Calculated properties

GGA-PBE predicts that the (11-20) facet of NbVN2 (P3m1) (9.3 Å slab) has a mean distance to the nearest neighbour of 1.900 Å, a distance between the film's outermost nuclei of 7.927 Å and a shortest distance between two atoms of 1.831 Å.

GGA-PBE gives the (11-20) facet of ZnAgCeAs2 (P3m1) (6.5 Å slab) a mean distance to the nearest neighbour of 2.619 Å, a distance between the film's outermost nuclei of 4.724 Å and a shortest distance between two atoms of 2.503 Å.

GGA-PBE predicts that the (111) surface of NiCu2 (Fm-3m) (15.9 Å film) has a mean distance to the nearest neighbour of 2.358 Å, a distance between the film's outermost nuclei of 13.70 Å and a shortest distance between two atoms of 2.287 Å.

LDA predicts that the (010) surface of Mg4CdO5 (Immm) (4.3 Å film) has a mean distance to the nearest neighbour of 2.103 Å, a distance between the film's outermost nuclei of 2.682 Å and a shortest distance between two atoms of 2.066 Å.

GGA-PBEsol predicts that the (110) surface of HfZrN2 (P4/mmm) (4.5 Å film) has a mean distance to the nearest neighbour of 2.197 Å, a distance between the film's outermost nuclei of 2.346 Å and a shortest distance between two atoms of 2.160 Å.

GGA-PBEsol gives the (010) facet of WNb2CN2 (Amm2) (5.9 Å slab) a mean distance to the nearest neighbour of 2.098 Å, a distance between the film's outermost nuclei of 4.359 Å and a shortest distance between two atoms of 2.008 Å.

PBE+D3(BJ) gives a nanosheet of Sb2S3 (antimony sulfide) (Pnma) (1-layer) a mean distance to the nearest neighbour of 2.527 Å, a height between the outermost atoms of 5.139 Å, a lattice constant a of 3.824 Å and a lattice constant b of 10.59 Å.

GGA-PBE predicts that the (11-20) facet of ordered ZnS0.2Se0.8 (R3m) (8.0 Å slab) has a mean distance to the nearest neighbour of 2.393 Å, a distance between the film's outermost nuclei of 6.495 Å and a shortest distance between two atoms of 2.285 Å.

LDA gives the (110) facet of InSb (indium antimonide) (9.1 Å slab) a mean distance to the nearest neighbour of 2.788 Å, a distance between the film's outermost nuclei of 7.480 Å and a shortest distance between two atoms of 2.776 Å.

r²SCAN+D3(BJ) predicts that a nanosheet of Sn3S2Se4 (C2/m) (1-layer) has a mean distance to the nearest neighbour of 2.634 Å, a height between the outermost atoms of 3.184 Å, a lattice constant a of 6.519 Å and a lattice constant b of 11.29 Å.

rev-vdW-DF2 gives a sheet of 2H-WS2 (P63/mmc) (3 layers) a mean distance to the nearest neighbour of 2.417 Å, a height between the outermost atoms of 15.60 Å and a mean spacing of the layers of 6.221 Å.

GGA-PBEsol predicts that the (001) surface of Ni3Sb4 (C2/m) (15.7 Å film) has a mean distance to the nearest neighbour of 2.541 Å, a distance between the film's outermost nuclei of 13.69 Å and a shortest distance between two atoms of 2.415 Å.

GGA-PBE gives the (11-20) facet of ordered In0.4Ga0.4Al0.2P (R3m) (6.0 Å slab) a mean distance to the nearest neighbour of 2.416 Å, a distance between the film's outermost nuclei of 4.743 Å and a shortest distance between two atoms of 2.338 Å.

PBE+D3(BJ) gives a sheet of 1T-SnSe2 (P-3m1) (2 layers) a mean distance to the nearest neighbour of 2.730 Å, a height between the outermost atoms of 9.198 Å and a mean spacing of the layers of 6.002 Å.

GGA-PBEsol predicts that the (11-20) facet of Al2GaSb3 (P3m1) (10.9 Å slab) has a mean distance to the nearest neighbour of 2.644 Å, a distance between the film's outermost nuclei of 9.239 Å and a shortest distance between two atoms of 2.617 Å.

PBE+D3(BJ) gives a nanosheet of AlInS3 (Cm) (1-layer) a mean distance to the nearest neighbour of 2.397 Å, a height between the outermost atoms of 5.914 Å, a lattice constant a of 3.668 Å and a lattice constant b of 6.301 Å.

GGA-PBEsol gives the (11-20) surface of Ga2Al3As4Sb (R3m) (4.1 Å film) a mean distance to the nearest neighbour of 2.424 Å, a distance between the film's outermost nuclei of 2.984 Å and a shortest distance between two atoms of 2.398 Å.

GGA-PBEsol predicts that the (001) facet of Al2Si2O7 (C2/c) (8.8 Å slab) has a mean distance to the nearest neighbour of 1.643 Å, a distance between the film's outermost nuclei of 7.204 Å and a shortest distance between two atoms of 1.595 Å.

GGA-PBEsol gives the (001) facet of S phase (Al2CuMg) (10.6 Å slab) a mean distance to the nearest neighbour of 2.525 Å, a distance between the film's outermost nuclei of 9.748 Å and a shortest distance between two atoms of 2.465 Å.

GGA-PBE gives the (110) facet of Mg2BaN2 (P2/m) (8.0 Å slab) a mean distance to the nearest neighbour of 2.175 Å, a distance between the film's outermost nuclei of 5.718 Å and a shortest distance between two atoms of 2.012 Å.

GGA-PBEsol gives the (010) facet of WTa2CN2 (Amm2) (13.2 Å slab) a mean distance to the nearest neighbour of 2.160 Å, a distance between the film's outermost nuclei of 11.53 Å and a shortest distance between two atoms of 2.076 Å.

PBE+D3(BJ) gives a nanosheet of VSe2 (vanadium diselenide) (P-3m1) (2L) (remark: not the ground state) a mean distance to the nearest neighbour of 2.473 Å, a height between the outermost atoms of 9.180 Å and a mean spacing of the layers of 6.002 Å.

GGA-PBEsol gives a (100) film of RuCoGeSi (about 14 Å thick (on the ordered crystal's own axes), with Pd for the outermost Ge) a mean distance to the nearest neighbour of 2.338 Å, a height between the outermost atoms of 12.73 Å and a distance from a replaced site to the nearest atom of the rest of the film of 2.472 Å.

GGA-PBEsol gives the (010) facet of MoTi3CN (Imm2) (4.2 Å slab) a mean distance to the nearest neighbour of 2.031 Å, a distance between the film's outermost nuclei of 2.567 Å and a shortest distance between two atoms of 2.011 Å.

GGA-PBE gives the (10-10) facet of w-boron nitride (P6_3mc) (6.6 Å slab) a mean distance to the nearest neighbour of 1.424 Å, a distance between the film's outermost nuclei of 7.928 Å and a shortest distance between two atoms of 1.424 Å.

GGA-PBEsol gives the (100) surface of Ba3Al2Si2 (Immm) (8.5 Å film) a mean distance to the nearest neighbour of 2.861 Å, a distance between the film's outermost nuclei of 7.234 Å and a shortest distance between two atoms of 2.418 Å.

GGA-PBEsol gives the (010) surface of In2Ga (Fmmm) (4.8 Å film) a mean distance to the nearest neighbour of 3.007 Å, a distance between the film's outermost nuclei of 2.470 Å and a shortest distance between two atoms of 3.007 Å.

GGA-PBEsol predicts that a film with its surfaces parallel to the (010) planes of ordered ThSi0.5Ge0.5 (approximately 12 Å thick, indexed in the ordered unit cell, with Zr on the outermost Th sites) has a mean distance to the nearest neighbour of 2.790 Å, a height between the outermost atoms of 10.09 Å and a distance from a replaced site to the nearest atom of the rest of the film of 2.658 Å.

GGA-PBEsol gives the (110) facet of Heusler Ni2MnSb (8.4 Å slab) a mean distance to the nearest neighbour of 2.497 Å, a distance between the film's outermost nuclei of 7.188 Å and a shortest distance between two atoms of 2.451 Å.

GGA-PBE predicts that the (010) facet of ordered WGe0.5Si1.5 (Amm2) (9.2 Å slab) has a mean distance to the nearest neighbour of 2.542 Å, a distance between the film's outermost nuclei of 7.508 Å and a shortest distance between two atoms of 2.495 Å.

GGA-PBE gives the (010) surface of Ta6CN5 (Amm2) (13.7 Å film) a mean distance to the nearest neighbour of 2.054 Å, a distance between the film's outermost nuclei of 13.02 Å and a shortest distance between two atoms of 1.945 Å.

GGA-PBEsol predicts that a (111) film of La3Mg (about 12 Å thick, with Ag for the outermost La) has a mean distance to the nearest neighbour of 3.007 Å, a height between the outermost atoms of 8.218 Å and a distance from a replaced site to the nearest atom of the rest of the film of 2.816 Å.